Computed values

DFT (PBEsol) run on orthorhombic TiBaO3 (Amm2), ε_biax = -1.2% in the (001) plane finished: computed bandgap = 2.07 eV; vs experiment: TiBaO3 (perovskite): band gap = 3.2 eV (approximate, undoped)
HSE06@PBE run on orthorhombic ordered Na0.75Rb0.25F (Imma), Imma ordering, 50% unlike pairs finished: computed bandgap = 6.84 eV
HSE06@PBE run on ilmenite-type ZnGeO3 (R-3) finished: computed bandgap = 4.28 eV
DFT (PBE) run on monoclinic ordered Zr0.5Ti0.5H (Pm), ε_biax = -0.75% in the (001) plane finished: computed bandgap = 0.00 eV